DFT results

ordered VPdGe0.5Si0.5 in Pmc21 by PET-OMat-S (machine-learned potential) => average volume per atom 14.7 Å3/atom
UPdSn in P6/mmm by HSE06 => average volume per atom 20.2 Å3/atom
Sr2RhPtSi2 in P-4m2 by SevenNet-l3i5 (machine-learned potential) (remark: doubtful: it relaxed to a cell whose proportions differ from the given one's by over 8%) => average volume per atom 25.3 Å3/atom
Pt3ZrTeSe7 in P3m1 by GFN1-xTB (tight binding) (remark: doubtful: it relaxed to a cell whose proportions differ from the given one's by over 8%) => average volume per atom 20.2 Å3/atom
FeMg6Ge2 in P-62m by optPBE-vdW => average volume per atom 19.0 Å3/atom
Na2Bi2O2SSe in Cmm2, P4mm-ordered by r2SCAN => average volume per atom 19.2 Å3/atom
HgSnBi in I4mm by PBEsol+D3 (remark: doubtful: it relaxed to a cell whose proportions differ from the given one's by over 8%) => average volume per atom 26.0 Å3/atom
MgCd5ZnTe7 in R3m, uniaxial strain ∥ [11-20]: -2% by PET-OMAD-S (machine-learned potential) => average volume per atom 33.0 Å3/atom
TaNbCo4 in P-6m2 by MACE-MPA-0 (machine-learned potential) => average volume per atom 12.8 Å3/atom
Cs2GaH4F in P4/mmm by vdW-DF => average volume per atom 21.8 Å3/atom
LiLa2AuO2Se2 in P-4m2 by r2SCAN => average volume per atom 19.3 Å3/atom
Mg3AuAg2 in P4/mmm by r2SCAN => average volume per atom 17.8 Å3/atom
ordered SnPbS0.5Se1.5 in P3m1, at a pressure of 3 GPa by PET-OMAD-S (machine-learned potential) => average volume per atom 30.6 Å3/atom
KClF6 in R-3m, +0.8% equibiaxial strain in (11-20) by PBEsol => average volume per atom 15.5 Å3/atom
Zr2ZnAl in P4/mmm by HSE06 => average volume per atom 18.8 Å3/atom
Sb3S2 in I4/mmm by rVV10 => average volume per atom 25.6 Å3/atom
delafossite YCuO2 in R-3m, +2% equibiaxial strain in (0001) by r2SCAN => average volume per atom 15.8 Å3/atom
Co2BO3F in R-3c by PET-OMat-S (machine-learned potential) (remark: not the ground state) => average volume per atom 16.7 Å3/atom
GeSc4Se7 in P-3m1, uniaxial strain ∥ [11-20]: +1.5% by rev-vdW-DF2 => average volume per atom 24.0 Å3/atom
Mn2GeI6 in P-31m by LDA => average volume per atom 31.5 Å3/atom
C4H9NO4Se in Pc, at a pressure of 3 GPa by rVV10 (remark: doubtful: the cell isn't fully relaxed) => average volume per atom 8.7 Å3/atom
MnFe3Al2 in Cmmm, at a pressure of 8 GPa by CHGNet 0.3.0 (machine-learned potential) => average volume per atom 10.9 Å3/atom
ordered Cd0.6Zn0.4Se0.6Te0.4 in Cm, uniaxial strain ∥ [100]: -0.75% by r2SCAN => average volume per atom 28.5 Å3/atom
PdHgIn4 in R-3m by PBEsol => average volume per atom 23.8 Å3/atom